A vanadium substitutional on silicon (site 1 of 2) in MgZnSi$_{2}$O$_{6}$ [No. 146] (doped with 12.5% vanadium) was studied in HSE03, where its computed gap between the highest occupied and lowest unoccupied levels equals 2.946 eV, its net magnetic moment of the simulation cell (spin only) equals 1 μ_B and its maximum spin magnetic moment on a single atom equals 0.797 μ_B. Within DFT (PBE), Se substituting for S in vysotskite (PdS) [P42/m] (1 in 16) is found to have a computed gap between the highest occupied and lowest unoccupied levels of 0.000 eV.